Formula, System, Theory, Remark, Result
the aqueous cleavage of the Si-O bond of Si(OH)3-OSn(OH)3 (a cluster model of a silicate of Sn) by HF, "3 further explicit waters, etchant at 1 mol/L, associative path", LC-ωPBE-D3(BJ)/SMD//B3LYP-D4, "this method missed its lab check; the metal has fewer neighbors than in many solids, so may react far more easily than its film; the metal may hold too few waters; forms with a further bridge, which can be much lower, were left out", largest free energy barrier at 25 °C measured from the reactants or any preceding minimum 45.8 kJ mol⁻¹; common logarithm of the transition-state theory (TST) rate per bond per second in 1 molar etchant at 25 °C 4.8
"breaking of the Si–O bond (Si(OH)2-O in ring Si(OH)2O(SiH2O)3, cluster model of SiO2) by H3PO4 and H3O⁺ in aqueous solution", "3 further explicit waters, etchant at 1 mol/L, its parts already together, an alternative to the lowest path found, associative path", r²SCAN-D4/SMD//B3LYP-D4, this method missed its lab check, largest free energy barrier at 25 °C measured from the reactants or any preceding minimum 74.1 kJ mol⁻¹
the aqueous cleavage of the Ti-O bond of Ti(OSiH3)2(OH)-OSiH3 (a cluster model of a silicate of Ti) by HF, "3 further explicit waters, etchant at 1 mol/L, a path on which the metal first binds the new group", r²SCAN-D4/SMD//B3LYP-D4, "this method missed its lab check; the metal has fewer neighbors than in many solids, so may react far more easily than its film; the metal may hold too few waters; ωB97M-V's barriers on metals are below measured ones; forms with a further bridge, which can be much lower, were left out", largest free energy barrier at 25 °C measured from the reactants or any preceding minimum 45.9 kJ mol⁻¹; common logarithm of the transition-state theory (TST) rate per bond per second in 1 molar etchant at 25 °C 4.7
oxidation of the Si–Ge bond in the SiGe cluster model SiH2(OH)-GeH3 by ClO⁻ in water, "3 further explicit waters, etchant at 1 mol/L, an alternative to the lowest path found, multistep oxidation", DLPNO-CCSD(T)/CBS//B3LYP-D4 plus ωB97M-V/SMD solvation, "this method missed its lab check; only the oxidant's O transfer was searched, and its Cl transfer may be much faster; ωB97M-V's barriers for Ge and SiGe are far above those from measured etch rates", largest free energy barrier at 25 °C measured from the reactants or any preceding minimum 40.8 kJ mol⁻¹